Computed values

## orthorhombic SrAl2O4 in No. 40
HSE06 results
lattice parameter along the a axis: 8.502 angstrom
unit cell dimension b: 8.848 angstrom
lattice constant c: 5.146 angstrom

## YRuO4 in P21/c
r2SCAN results
lattice parameter along the a axis: 7.472 angstrom
unit cell dimension b: 5.240 angstrom
lattice constant c: 7.348 angstrom
crystallographic density Dx: 5.946 g cm⁻³
avg. NN distance rNN: 1.969 angstrom
angle β between the conventional lattice vectors a and c: 99.52 degrees

## tetragonal TiCoAl in No. 107
r2SCAN results
lattice parameter along the a axis: 2.819 angstrom
lattice constant c: 10.12 angstrom
crystallographic density Dx: 5.526 g cm⁻³
avg. NN distance rNN: 2.490 angstrom
shortest nearest-neighbor distance: 2.470 angstrom

## monoclinic TiNb2C2 in No. 15, point defect Si_C, 1 in 12
r2SCAN results
lattice parameter along the a axis: 5.464 angstrom
unit cell dimension b: 9.462 angstrom
lattice constant c: 5.459 angstrom
average nearest-neighbor distance at the 6-coordinate dopant site: 2.374 angstrom
relative change in mean atomic volume: 3.380 %

## triclinic Hf5S4Se6 in No. 2, point defect Te_S (site 2 of 2), 1 in 8
r²SCAN+D3(BJ) results
lattice parameter along the a axis: 3.714 angstrom
unit cell dimension b: 7.198 angstrom
lattice constant c: 14.27 angstrom
average nearest-neighbor distance at the 3-coordinate dopant site: 2.859 angstrom
relative change in mean atomic volume: 2.372 %

## hexagonal Ti2Sn in No. 194, point defect Co_Sn, 1 in 12
r2SCAN results
lattice parameter along the a axis: 4.699 angstrom
lattice constant c: 5.630 angstrom
average nearest-neighbor distance at the 11-coordinate dopant site: 2.768 angstrom
relative change in mean atomic volume: -1.097 %

## orthorhombic MgHN in No. 40, point defect C_N, 1 in 16
r2SCAN results
lattice parameter along the a axis: 5.524 angstrom
unit cell dimension b: 4.603 angstrom
lattice constant c: 4.567 angstrom
average distance from the dopant site to its nearest neighbor: 1.110 angstrom
relative change in mean atomic volume: 1.305 %

## tetragonal RaAgPoF in No. 129
HSE06 results
lattice parameter along the a axis: 4.722 angstrom
lattice constant c: 9.989 angstrom
crystallographic density Dx: 8.378 g cm⁻³
avg. NN distance rNN: 2.875 angstrom
shortest nearest-neighbor distance: 2.770 angstrom

## ZrTiCu in Cm
r2SCAN results
lattice parameter along the a axis: 4.361 angstrom
unit cell dimension b: 4.350 angstrom
lattice constant c: 5.873 angstrom
crystallographic density Dx: 6.505 g cm⁻³
avg. NN distance rNN: 2.724 angstrom
average distance between Cu and its 12 nearest neighbours: 2.877 angstrom

## cubic Ba3InO in No. 221
r2SCAN results
lattice parameter along the a axis: 5.504 angstrom

## Co2Al5 in P63/mmc, Ru substituting for Co (12-fold site), 1 in 8
r2SCAN results
lattice parameter along the a axis: 7.638 angstrom
lattice constant c: 7.583 angstrom
average nearest-neighbor distance at the 12-coordinate dopant site: 2.643 angstrom
relative change in mean atomic volume: 1.564 %

## tetragonal GdCoSi3 in No. 107
PBEsol results
lattice parameter along the a axis: 4.028 angstrom
lattice constant c: 9.468 angstrom
crystallographic density Dx: 6.496 g cm⁻³
avg. NN distance rNN: 2.354 angstrom
shortest nearest-neighbor distance: 2.191 angstrom

## In2GaAlP4 in Pm, As substituting for P (site 3 of 8), 1 in 16
r2SCAN results
lattice parameter along the a axis: 6.992 angstrom
unit cell dimension b: 4.022 angstrom
lattice constant c: 13.34 angstrom
average nearest-neighbor distance at the 4-coordinate dopant site: 2.509 angstrom
relative change in mean atomic volume: 0.662 %

## YCu3P2 in P-3m1, Zn substituting for Cu (7-fold site), 3.7% Zn
PBEsol results
lattice parameter along the a axis: 3.934 angstrom
lattice constant c: 6.495 angstrom
average nearest-neighbor distance at the 7-coordinate dopant site: 2.487 angstrom
relative change in mean atomic volume: 0.515 %

## tetragonal PbSnS2 in No. 123
r2SCAN results
lattice parameter along the a axis: 4.172 angstrom
lattice constant c: 5.896 angstrom
crystallographic density Dx: 6.312 g cm⁻³
avg. NN distance rNN: 2.948 angstrom
average distance between S and its 6 nearest neighbours: 2.949 angstrom
measured: PbSnS2 (teallite, Pnma): density = 6.36 g/cm³ (measured specific gravity)

## monoclinic PbMgSnSe3 in No. 5
HSE06 results
lattice parameter along the a axis: 4.119 angstrom
unit cell dimension b: 5.980 angstrom
lattice constant c: 12.62 angstrom
crystallographic density Dx: 6.272 g cm⁻³
avg. NN distance rNN: 2.832 angstrom
average distance between Mg and its 6 nearest neighbours: 2.837 angstrom